Relaxed structures from a DFT study of atomic H adsorbed on Al/Co-terminated CoAl(110) precovered with 6.6 AlCl per nm²

They can include metastable forms and reference structures, such as a clean host or a free molecule. Learned potentials proposed many of the starting structures, and made any amorphous part.

A slab (Al38Cl6Co32H), relaxed in rev-vdW-DF2 with the first 32 atoms held:
77
Lattice="9.8332 0 0 -3.2777 9.2708 0 0 0 22.5" pbc="T T F"
Al 0 0 6
Co 2.458 0 6
Al 4.917 0 6
Co 7.375 0 6
Co -0.819 2.318 6
Al 1.639 2.318 6
Co 4.097 2.318 6
Al 6.555 2.318 6
Al -1.639 4.635 6
Co 0.819 4.635 6
Al 3.278 4.635 6
Co 5.736 4.635 6
Co -2.458 6.953 6
Al 0 6.953 6
Co 2.458 6.953 6
Al 4.917 6.953 6
Co 0.819 1.159 8.007
Al 3.278 1.159 8.007
Co 5.736 1.159 8.007
Al 8.194 1.159 8.007
Al 0 3.477 8.007
Co 2.458 3.477 8.007
Al 4.917 3.477 8.007
Co 7.375 3.477 8.007
Co -0.819 5.794 8.007
Al 1.639 5.794 8.007
Co 4.097 5.794 8.007
Al 6.555 5.794 8.007
Al -1.639 8.112 8.007
Co 0.819 8.112 8.007
Al 3.278 8.112 8.007
Co 5.736 8.112 8.007
Al 4.916 -0.001 9.987
Co 7.376 0.005 9.989
Co -0.798 2.324 10.015
Al 1.64 2.313 10.028
Co 4.102 2.32 9.99
Al 6.56 2.324 9.997
Al -1.631 4.646 9.991
Co 0.845 4.616 10.03
Al 3.274 4.642 10.036
Co 5.735 4.657 10.015
Al -0.016 6.931 10.018
Co 2.458 6.929 10.01
Al 4.911 6.953 10.028
Co 7.348 6.97 10.03
Al -3.271 9.27 10.036
Co -0.843 9.263 10.01
Al 3.303 1.141 11.934
Al 8.174 1.174 11.94
Al 4.938 3.463 11.94
Co 0.832 8.13 11.949
Al 3.253 8.13 11.934
Co 7.384 3.49 12.012
Co -0.864 5.731 11.973
Co 5.741 1.166 12.085
Al 0.011 3.48 12.069
Co 2.498 3.45 12.11
Al 1.573 5.831 12.121
Al 6.555 5.805 12.07
Al -1.582 8.062 12.121
Co 5.697 8.142 12.11
Co 0.824 1.152 12.161
Co 4.088 5.797 12.161
H 8.185 4.565 12.995
Al 6.6 2.382 13.929
Al 1.526 9.112 13.908
Al 9.642 0.128 14.026
Al 1.848 2.175 14.028
Al 3.461 4.498 14.026
Al 4.712 7.103 14.028
Cl 3.295 0.757 15.438
Cl 8.181 1.575 15.427
Cl 5.311 3.603 15.428
Cl 2.893 7.995 15.438
Cl 1.908 3.861 15.696
Cl 6.281 7.723 15.696

A slab (Al38Cl6Co32H), relaxed in rev-vdW-DF2 with the first 32 atoms held:
77
Lattice="9.8332 0 0 -3.2777 9.2708 0 0 0 22.5" pbc="T T F"
Al 0 0 6
Co 2.458 0 6
Al 4.917 0 6
Co 7.375 0 6
Co -0.819 2.318 6
Al 1.639 2.318 6
Co 4.097 2.318 6
Al 6.555 2.318 6
Al -1.639 4.635 6
Co 0.819 4.635 6
Al 3.278 4.635 6
Co 5.736 4.635 6
Co -2.458 6.953 6
Al 0 6.953 6
Co 2.458 6.953 6
Al 4.917 6.953 6
Co 0.819 1.159 8.007
Al 3.278 1.159 8.007
Co 5.736 1.159 8.007
Al 8.194 1.159 8.007
Al 0 3.477 8.007
Co 2.458 3.477 8.007
Al 4.917 3.477 8.007
Co 7.375 3.477 8.007
Co -0.819 5.794 8.007
Al 1.639 5.794 8.007
Co 4.097 5.794 8.007
Al 6.555 5.794 8.007
Al -1.639 8.112 8.007
Co 0.819 8.112 8.007
Al 3.278 8.112 8.007
Co 5.736 8.112 8.007
Al 0.006 0.001 9.984
Al 4.927 -0.001 10.032
Al 1.64 2.312 9.984
Co 4.122 2.317 10.007
Al 6.549 2.32 10.038
Co 9.012 2.319 9.985
Al 3.284 4.646 10.011
Co 5.747 4.628 10.047
Al 8.19 4.641 10.038
Co 0.814 4.654 10.007
Co -2.449 6.929 10.007
Al 0.004 6.943 10.032
Al 4.909 6.944 10.011
Co 2.432 6.972 10.032
Co -0.812 9.266 9.986
Co 4.078 9.27 10.008
Al 8.227 1.143 11.938
Al 3.263 1.164 11.936
Co 2.442 3.432 11.938
Al 0.026 3.451 11.938
Al -1.648 8.125 11.936
Co 5.773 8.143 11.938
Co 4.109 5.787 11.979
Co 0.827 1.154 12.078
Co 7.413 3.45 12.113
Al 4.87 3.501 12.122
Al 1.701 5.749 12.106
Al 6.518 5.83 12.121
Co 0.8 8.126 12.098
Al 3.34 8.068 12.106
Co 5.749 1.149 12.164
Co -0.806 5.786 12.164
H 3.456 6.256 13.287
Al 1.738 2.444 13.904
Al 6.47 9.136 13.904
Al 4.726 0.122 14.019
Al 6.764 2.179 14.03
Al -1.438 4.485 14.029
Al -0.178 7.092 14.019
Cl 8.216 0.749 15.433
Cl 3.273 1.554 15.426
Cl 0.394 3.594 15.433
Cl -2.013 7.985 15.425
Cl 6.836 3.858 15.7
Cl 1.385 7.713 15.688

A slab (Al38Cl6Co32H), relaxed in rev-vdW-DF2 with the first 32 atoms held:
77
Lattice="9.8332 0 0 -3.2777 9.2708 0 0 0 22.5" pbc="T T F"
Al 0 0 6
Co 2.458 0 6
Al 4.917 0 6
Co 7.375 0 6
Co -0.819 2.318 6
Al 1.639 2.318 6
Co 4.097 2.318 6
Al 6.555 2.318 6
Al -1.639 4.635 6
Co 0.819 4.635 6
Al 3.278 4.635 6
Co 5.736 4.635 6
Co -2.458 6.953 6
Al 0 6.953 6
Co 2.458 6.953 6
Al 4.917 6.953 6
Co 0.819 1.159 8.007
Al 3.278 1.159 8.007
Co 5.736 1.159 8.007
Al 8.194 1.159 8.007
Al 0 3.477 8.007
Co 2.458 3.477 8.007
Al 4.917 3.477 8.007
Co 7.375 3.477 8.007
Co -0.819 5.794 8.007
Al 1.639 5.794 8.007
Co 4.097 5.794 8.007
Al 6.555 5.794 8.007
Al -1.639 8.112 8.007
Co 0.819 8.112 8.007
Al 3.278 8.112 8.007
Co 5.736 8.112 8.007
Co 7.349 0.009 10.024
Al 1.643 2.323 9.982
Co 4.104 2.333 10.002
Al 6.564 2.309 10.017
Co 9.004 2.308 9.99
Al -1.637 4.634 10.018
Al 3.281 4.647 10.009
Co 5.752 4.632 10.021
Co 0.821 4.655 10.012
Co -2.439 6.932 10.036
Al -0.012 6.96 10.048
Co 2.446 6.971 10.037
Al 4.92 6.959 9.988
Co -0.815 9.248 10.008
Al 1.632 9.269 10.019
Al 6.544 9.251 10.013
Co 0.853 1.192 11.947
Al 3.255 1.181 11.926
Al 0.02 3.449 11.924
Al 4.925 3.487 12
Al 1.627 5.807 12.003
Co 4.105 5.811 12.021
Co 5.687 8.041 11.964
Al 8.284 1.099 12.079
Co 5.707 1.18 12.083
Co 7.414 3.424 12.07
Co 2.463 3.501 12.081
Al 6.545 5.775 12.071
Al 3.278 8.127 12.068
Al -1.724 8.172 12.09
Co -0.849 5.774 12.173
Co 0.813 8.131 12.18
H 4.787 6.991 12.989
Al 1.549 2.185 13.906
Al 3.304 4.727 13.89
Al 4.736 0.185 14.016
Al 6.565 2.294 13.963
Al -1.475 4.423 14.008
Al -0.053 6.961 14.002
Cl 3.038 1.232 15.429
Cl 0.101 3.19 15.419
Cl 6.347 0.599 15.646
Cl 6.727 4.016 15.621
Cl 3.233 5.116 15.968
Cl -0.268 6.882 16.127

A slab (Al38Cl6Co32H), relaxed in rev-vdW-DF2 with the first 32 atoms held:
77
Lattice="9.8332 0 0 -3.2777 9.2708 0 0 0 22.5" pbc="T T F"
Al 0 0 6
Co 2.458 0 6
Al 4.917 0 6
Co 7.375 0 6
Co -0.819 2.318 6
Al 1.639 2.318 6
Co 4.097 2.318 6
Al 6.555 2.318 6
Al -1.639 4.635 6
Co 0.819 4.635 6
Al 3.278 4.635 6
Co 5.736 4.635 6
Co -2.458 6.953 6
Al 0 6.953 6
Co 2.458 6.953 6
Al 4.917 6.953 6
Co 0.819 1.159 8.007
Al 3.278 1.159 8.007
Co 5.736 1.159 8.007
Al 8.194 1.159 8.007
Al 0 3.477 8.007
Co 2.458 3.477 8.007
Al 4.917 3.477 8.007
Co 7.375 3.477 8.007
Co -0.819 5.794 8.007
Al 1.639 5.794 8.007
Co 4.097 5.794 8.007
Al 6.555 5.794 8.007
Al -1.639 8.112 8.007
Co 0.819 8.112 8.007
Al 3.278 8.112 8.007
Co 5.736 8.112 8.007
Co 7.381 0.004 9.987
Al 9.821 0.009 10.014
Co -0.794 2.307 10.025
Al 1.636 2.329 10.024
Co 4.085 2.339 10.004
Al 6.559 2.326 10.008
Co 0.835 4.622 10.03
Al 3.291 4.629 10.05
Al 8.194 4.632 10.004
Co 2.463 6.934 10.009
Al 4.921 6.948 10.026
Al 0.001 6.956 9.993
Co 7.354 6.964 10.014
Co -0.832 9.267 9.999
Al 1.629 9.264 9.98
Co 5.731 4.646 10.052
Al 3.286 1.141 11.929
Co 5.683 1.115 11.94
Co -0.803 5.836 11.941
Al 3.252 8.137 11.928
Co 7.377 3.505 11.971
Al 1.647 5.792 12.001
Al -1.652 8.114 11.997
Co 0.829 1.155 12.073
Al 8.096 1.214 12.063
Al 4.976 3.412 12.088
Al -0.061 3.517 12.108
Al 6.615 5.796 12.117
Co 0.813 8.098 12.075
Co 5.691 8.168 12.072
Co 2.445 3.467 12.181
Co 4.133 5.816 12.176
H 8.075 3.103 13.277
Al 4.981 0.107 13.905
Al -0.074 6.799 13.868
Al 9.819 0.032 13.956
Al 1.798 2.144 14.01
Al 3.323 4.634 14.003
Al 4.756 7.167 14.012
Cl 3.497 1.078 15.42
Cl 3.168 8.401 15.417
Cl 0.187 1.735 15.637
Cl 6.38 7.59 15.625
Cl 0.045 6.491 15.96
Cl 3.54 4.69 16.127
